First-principles data

Calculations on CsRbSnCl6 (space group R-3m) (2 + 2 superlattice) with PBEsol yield a ΔEf of -1.58 eV atom⁻¹.